With PBE0-D3(BJ)//ωB97X-D3(BJ), we obtain for the gas-phase ion-pair formation e⁻ + GaMe2(SH) → GaMe2⁺ + SH⁻ + e⁻ (remark: not checked against measurements) a thermochemical threshold energy at 0 K of 7.49 eV.
With ωB97M-V//ωB97X-D3(BJ), we obtain for the gas-phase dissociative ionization e⁻ + Zr(NEt2)2 → Zr(NEt2) + NEt2⁺ (rearranged) + 2 e⁻ (remark: not checked against measurements; a ground state's spin is unsure; spin-contaminated) a thermochemical threshold energy at 0 K of 8.88 eV.
With CCSD(T)//ωB97X-D3(BJ), we obtain for the gas-phase DEA reaction TaCl₃Br + e⁻ → TaCl₂Br⁻ + Cl (remark: not checked against measurements) a thermochemical threshold energy at 0 K of 2.88 eV.
Calculations on the formation of the GeCl(CO)⁺/Cl⁻ ion pair in electron collisions with free GeCl₂(CO) molecules with r2SCAN-D4//ωB97X-D3(BJ) (remark: not checked against measurements) yield a thermochemical threshold energy at 0 K of 7.56 eV.
Calculations on the gas-phase dissociative ionization e⁻ + Mo(O2CH) → Mo + O2CH⁺ (rearranged) + 2 e⁻ with r2SCAN-D4//ωB97X-D3(BJ) (remark: not checked against measurements) yield a thermochemical threshold energy at 0 K of 11.20 eV.
Calculations on the gas-phase reaction e + TaH₂F₂ → TaHF₂ + H⁺ + 2e with ωB97M-V//ωB97X-D3(BJ) (remark: not checked against measurements; a ground state's spin is unsure) yield a thermochemical threshold energy at 0 K of 16.54 eV.
Calculations on the gas-phase ion-pair formation e⁻ + GeMeI3 → GeMeI2⁺ + I⁻ + e⁻ with r2SCAN-D4//ωB97X-D3(BJ) (remark: not checked against measurements) yield a thermochemical threshold energy at 0 K of 6.77 eV.
Calculations on the gas-phase ion-pair formation e⁻ + SiMe(OSiH3) → Si(OSiH3)⁺ + CH3⁻ + e⁻ with PBE0-D3(BJ)//ωB97X-D3(BJ) (remark: not checked against measurements) yield a thermochemical threshold energy at 0 K of 9.51 eV.
With r2SCAN-D4//ωB97X-D3(BJ), we obtain for the gas-phase dissociative ionization e⁻ + BCl2(OEt) → BCl2 + OEt⁺ (rearranged) + 2 e⁻ (remark: not checked against measurements) a thermochemical threshold energy at 0 K of 11.87 eV.
Calculations on the gas-phase ion-pair formation e⁻ + RhCp(CO)(SMe2) → RhCp(CO)⁻ + Me2S⁺ + e⁻ with ωB97M-V//ωB97X-D3(BJ) (remark: not checked against measurements) yield a thermochemical threshold energy at 0 K of 8.78 eV.
With r2SCAN-D4//ωB97X-D3(BJ), we obtain for the gas-phase dissociative electron attachment e⁻ + CuCl(py) → Cu(py)⁻ (as loosely held pieces) + Cl (py: pyridine) (remark: not checked against measurements) a thermochemical threshold energy at 0 K of 4.35 eV.
With ωB97M-V//ωB97X-D3(BJ), we obtain for the gas-phase dissociative ionization e⁻ + HfEtCl2 → HfCl2⁺ + C2H5 + 2 e⁻ (remark: not checked against measurements) a thermochemical threshold energy at 0 K of 10.45 eV.